crystal  space group  system  method  remark  result  expt.
Bi2Te2Se  -  sheet  LDA  -  electron affinity 4.74 eV  -
wurtzite aluminium arsenide  No. 186  under biaxial strain of +2% in the (0001) plane  PBE  doubtful  static dielectric constant 11.9  unstrained AlAs (zincblende, F-43m): static permittivity = 10.1 (300 K)
zincblende gallium(III) antimonide  No. 216  under biaxial strain of +4.5% in the (001) plane  PBEsol  -  energy relative to the unstrained cell 26.14 meV/atom; mean in-plane stress, positive in tension 3.197 GPa  -
GaB3N3P  No. 25  -  LDA  -  calculated band gap 1.50 eV  -